Simulation summary

Experimentally, Sb2Se3 (Pnma) has a cohesive energy of 2.82 eV per atom (heats of formation). Experimentally, Sb2Se3 (orthorhombic, Pnma) has a density of 5.81 g/cm³ (298 K). According to r²SCAN+rVV10, rhombohedral Sb₂Se₃ has a mass per unit volume of 5.87 g/cc, an E_compound − E_competing phases of 17 meV/atom and an E_coh per atom of 3.01 eV atom⁻¹. At the hybrid DFT (HSE06) level, Ca₇H₁₂F₂ (C2/m) shows a computed bandgap energy of 2.45 eV.